formula; symmetry; method; remark; energy of mixing from Zr2PtPdGa2 and Zr2PtPdAl2 in the P-6m2 structure [meV/atom]
GaAlPdPtZr2; Amm2; HSE06; doubtful: it includes the strain energy of another functional's geometry; 8.885